| formula | case | method | remark | log10 of an upper bound on the high-pressure rate constant in s⁻¹ (200 °C) | log10 of an upper bound on the high-pressure rate constant in s⁻¹ (300 °C) | log10 of an upper bound on the high-pressure rate constant in s⁻¹ (400 °C) |
|---|---|---|---|---|---|---|
| gas-phase reaction ZnCl(NHEt) → ZnCl + NHEt | - | a collision-limit estimate on CCSD(T)//PBE0-D3(BJ) | not checked against measurements | -18.3 | -12.0 | -7.5 |
| gas-phase reaction Ru(MeCp)2 → Ru(MeCp) + MeCp | - | a collision-limit estimate on ωB97M(2)//PBE0-D3(BJ) | not checked against measurements; far from the other functionals | -46.7 | -34.8 | -26.3 |
| gas-phase reaction TiCl3(OCH2CF3) → TiCl3 + OCH2CF3 | - | a collision-limit estimate on CCSD(T)//PBE0-D3(BJ) | not checked against measurements | -25.6 | -17.8 | -12.3 |
| gas-phase reaction ZrF2Cl2 → ZrF2Cl + Cl | - | a collision-limit estimate on PBE0-D3(BJ) | not checked against measurements | -36.4 | -27.1 | -20.6 |
| gas-phase reaction SeBr2 → SeBr + Br | - | a collision-limit estimate on PBE0-D3(BJ) | not checked against measurements | -6.3 | -2.5 | 0.2 |
| gas-phase reaction Cr(CO)5(PF3) → Cr(CO)4(PF3) + CO | - | a collision-limit estimate on PBE0-D3(BJ) | not checked against measurements | -3.1 | 0.6 | 3.2 |
| gas-phase reaction ReI(CO)5 → Re(CO)5 + I | - | a collision-limit estimate on PBE0-D3(BJ) | not checked against measurements | -10.6 | -5.8 | -2.4 |
| gas-phase reaction [In(OEt)3]2 → 2 In(OEt)3 | - | a collision-limit estimate on PBE0-D3(BJ) | not checked against measurements | -3.4 | 0.9 | 3.8 |
| gas-phase reaction PH2Et → PH2 + Et | - | a collision-limit estimate on r2SCAN-D4//PBE0-D3(BJ) | not checked against measurements | -9.8 | -4.7 | -1.2 |
| the gas-phase reaction AgCl(OH2) → AgCl + H2O | - | a collision-limit estimate on ωB97M-V//PBE0-D3(BJ) | not checked against measurements | 8.6 | 10.0 | 10.9 |
| gas-phase reaction Cr(CO)5(NMe3) → Cr(CO)4(NMe3) + CO | - | a collision-limit estimate on ωB97M(2)//PBE0-D3(BJ) | not checked against measurements | 2.8 | 5.7 | 7.7 |
| the gas-phase reaction ReO3(NEtMe) → ReO3 + NEtMe | - | a collision-limit estimate on PBE0-D3(BJ) | not checked against measurements | -19.0 | -12.3 | -7.6 |
| the gas-phase reaction Mn(allyl)2 → Mn(allyl) + allyl | - | a collision-limit estimate on ωB97M(2)//PBE0-D3(BJ) | not checked against measurements; a ground state's spin is unsure | -8.1 | -3.2 | 0.2 |
| gas-phase reaction GaMe2(NHiPr) → GaMe2 + NHiPr | - | a collision-limit estimate on ωB97M(2)//PBE0-D3(BJ) | not checked against measurements | -21.4 | -14.1 | -9.1 |
| gas-phase reaction Ti(NMe2)3(dmae) → Ti(NMe2)3 + dmae | dmae: 2-dimethylaminoethoxo | a collision-limit estimate on PBE0-D3(BJ) | not checked against measurements | -24.1 | -16.2 | -10.7 |
| gas-phase reaction Ga(OtBu) → Ga + OtBu | - | a collision-limit estimate on PBE0-D3(BJ) | not checked against measurements | -26.7 | -19.2 | -13.9 |
| the gas-phase reaction ZnH(vinyl) → ZnH + vinyl | - | a collision-limit estimate on ωB97M(2)//PBE0-D3(BJ) | not checked against measurements | -20.3 | -13.6 | -9.0 |
| gas-phase reaction Ru(acac)2(cod) → Ru(acac)(cod) + acac | acac: acetylacetonato, cod: 1,5-cyclooctadiene | a collision-limit estimate on ωB97M-V//PBE0-D3(BJ) | not checked against measurements | -9.9 | -4.2 | -0.3 |
| gas-phase reaction MoCl5(PMe3) → MoCl5 + PMe3 | - | a collision-limit estimate on r2SCAN-D4//PBE0-D3(BJ) | not checked against measurements | 3.6 | 6.1 | 7.9 |
| gas-phase reaction Si(SiH3)F3 → Si(SiH3)F2 + F | - | a collision-limit estimate on PBE0-D3(BJ) | not checked against measurements | -52.2 | -39.9 | -31.3 |
| the gas-phase reaction Co(SiCl3)(CO)4 → Co(CO)4 + SiCl3 | - | a collision-limit estimate on CCSD(T)//PBE0-D3(BJ) | not checked against measurements; a large T1 diagnostic | -9.1 | -3.9 | -0.2 |
| gas-phase reaction [GaMe]2 → 2 GaMe | - | a collision-limit estimate on ωB97M-V//PBE0-D3(BJ) | not checked against measurements; at the collision or kT/h limit | 13.0 | 13.1 | 13.1 |
| the gas-phase reaction Ta(iBu)Cl4 → TaCl4 + iBu | - | a collision-limit estimate on PBE0-D3(BJ) | not checked against measurements | -3.3 | 0.8 | 3.7 |
| the gas-phase reaction AlBr3(PH3) → AlBr3 + PH3 | - | a collision-limit estimate on ωB97M(2)//PBE0-D3(BJ) | not checked against measurements | 9.2 | 10.6 | 11.6 |
| gas-phase reaction LaCp2(OEt) → LaCp2 + OEt | - | a collision-limit estimate on r2SCAN-D4//PBE0-D3(BJ) | not checked against measurements | -31.0 | -22.4 | -16.3 |
| gas-phase reaction InCl2(SH) → InCl2 + SH | - | a collision-limit estimate on PBE0-D3(BJ) | not checked against measurements | -14.1 | -8.6 | -4.7 |
| gas-phase reaction Fe(vtms)(CO)4 → Fe(vtms)(CO)3 + CO | vtms: vinyltrimethylsilane | a collision-limit estimate on ωB97M-V//PBE0-D3(BJ) | not checked against measurements; a ground state's spin is unsure | 5.3 | 7.5 | 9.0 |
| gas-phase reaction [ZnH(NH2)]2 → 2 ZnH(NH2) | - | a collision-limit estimate on ωB97M-V//PBE0-D3(BJ) | not checked against measurements | 3.9 | 6.4 | 8.2 |
| gas-phase reaction Al(NH2)2(NMe2) → Al(NH2)(NMe2) + NH2 | - | a collision-limit estimate on PBE0-D3(BJ) | not checked against measurements | -28.7 | -20.6 | -14.8 |
| gas-phase reaction Ge(nPr)Cl3 → GeCl3 + nPr | - | a collision-limit estimate on ωB97M(2)//PBE0-D3(BJ) | not checked against measurements | -16.5 | -10.1 | -5.6 |
| gas-phase reaction SiEt4 → SiEt3 + Et | - | a collision-limit estimate on r2SCAN-D4//PBE0-D3(BJ) | not checked against measurements | -15.9 | -9.5 | -5.0 |
| the gas-phase reaction SnMe3(OtBu) → SnMe3 + OtBu | - | a collision-limit estimate on PBE0-D3(BJ) | not checked against measurements | -17.2 | -10.8 | -6.3 |